According to rev-vdW-DF2, the SiH$_{2}$F adsorbate on W(110) has a shortest interfacial Si–W bond, adsorbate Si to surface W of 2.48 Å, a shortest interfacial H–W bond, adsorbate H to surface W of 1.83 Å, an adsorbate F–Si bond length of 1.61 Å and a longest silicon-hydrogen bond length in the adsorbate of 1.78 Å.